Computed values

According to LAK on r2SCAN geometries, an O atom (bonded to 3 In and 1 Zn; 3.91 Å from the defect) at interstitial H (charge -1; as H on metal; nearest metals Zn at 1.8 Å, In at 1.8 Å, Ga at 2.3 Å, Zn at 2.6 Å and In at 3.5 Å) in amorphous 3:1:2 indium-gallium-zinc oxide (remark: such values missed their lab check; a learned potential made the glass; usually not the lowest form at this charge) has a nuclear quadrupole coupling constant C_Q of ¹⁷O of 2.69 MHz.
According to HSE06 on r2SCAN geometries, an O atom (bonded to 1 Ga and 2 Zn; 3.64 Å from the defect) at interstitial H (charge +1; as a hydroxyl; nearest metals In at 2.5 Å, Ga at 2.5 Å, Zn at 2.5 Å, In at 2.5 Å and In at 3.0 Å) in amorphous InGaZnO₄ (remark: such values missed their lab check; a learned potential made the glass; the sign means little, as η is near 1) has a nuclear quadrupole coupling constant C_Q of ¹⁷O of 3.01 MHz.
At the HSE06 on r2SCAN geometries level, an O atom (neighbours Ga at 1.82 Å (which has 4 O), Zn at 1.88 Å (4 O), Zn at 2.01 Å (4 O), Ga at 2.22 Å (5 O); 3.53 Å from the defect) at an O vacancy (charge +2; the missing O was bonded to 2 In and 2 Zn; nearest metals Zn at 1.8 Å, Zn at 2.1 Å, In at 2.3 Å, In at 2.7 Å and Ga at 3.3 Å) in amorphous 2:1:1 indium-gallium-zinc oxide (remark: such values missed their lab check; a learned potential made the glass; includes a lasting rearrangement of the glass; the sign means little, as η is near 1) shows a nuclear quadrupole coupling constant C_Q of ¹⁷O of -2.36 MHz and an asymmetry parameter of the nuclear quadrupole interaction of 0.98.
According to HSE06 on r2SCAN geometries, an O atom (bonded to 2 In, 1 Ga and 1 Zn; 3.16 Å from the defect) at an O vacancy holding one H (charge +1; as H on metal; the missing O was bonded to 3 In and 1 Ga; nearest metals Ga at 1.9 Å, In at 2.2 Å, In at 2.4 Å, In at 2.5 Å and Ga at 3.4 Å) in amorphous In-Ga-Zn oxide (In:Ga:Zn = 2:1:2) (remark: such values missed their lab check; a learned potential made the glass) has a nuclear quadrupole coupling constant C_Q of ¹⁷O of 2.83 MHz.